[DFT (LDA)] indium tantalate [Cmmm]: E_form = -2.62 eV atom⁻¹
[r2SCAN+rVV10] TlAcTe2 [R-3m]: E_form = -1.33 eV atom⁻¹
[DFT-r2SCAN] Ge2Nb9S6 [P-62m]: E_form = -0.92 eV atom⁻¹
[DFT-r2SCAN] TaPt2 [Cmcm]: E_form = -0.78 eV atom⁻¹
[r2SCAN+U] Ti9GeO20 [I-4]: E_form = -3.15 eV atom⁻¹
[DFT-r2SCAN] Cu3Ta6WO19 [P63/m]: E_form = -2.55 eV atom⁻¹
[r2SCAN+D4] Ga4Sb3S4 [C2], spin-restricted: E_form = -0.53 eV atom⁻¹
[r2SCAN+U] Ni2ThO4 [P4/nmm]: E_form = -2.40 eV atom⁻¹
[DFT-r2SCAN] BaSnAs2 [C2/c], spin-restricted: E_form = -0.78 eV atom⁻¹
[DFT-r2SCAN] TaWSi3P [Amm2]: E_form = -0.33 eV atom⁻¹
[DFT-r2SCAN] TiPd3Zn2 [P2/m]: E_form = -0.56 eV atom⁻¹
[DFT-r2SCAN] Y2MgGeO6 [Pmc21]: E_form = -3.09 eV atom⁻¹
[DFT-r2SCAN] Heusler Fe2VAl: E_form = -0.26 eV atom⁻¹
[DFT-r2SCAN] Sc2Ti2N3 [C2/m]: E_form = -1.78 eV atom⁻¹
[DFT-r2SCAN] PtBe [P4/mmm]: E_form = -0.77 eV atom⁻¹
[DFT-HSE06] La3Zn3SbAs2O3 [C2/m]: E_form = -1.92 eV atom⁻¹